DFT results

formula  system  theory  remark  initial-state In 1s core-level binding energy shift relative to the In average in the defect-free film [eV]  initial-state In 1s core-level binding energy shift relative to the same atom in the defect-free structure [eV]
reduced-density amorphous InGaZnO₄ (ρ = 5.53 g cm⁻³)  In atom (bonded to 5 O; 3.62 Å from the defect) at interstitial H (charge +1; as a hydroxyl; nearest metals Zn at 2.4 Å, Zn at 2.4 Å, Zn at 2.4 Å, Ga at 2.4 Å and In at 2.7 Å)  r2SCAN  not checked against measurements; a learned potential made the glass; without the cell's charged background, about 0.2 eV higher per unit of positive charge; with the core hole its sign may differ  0.32  0.12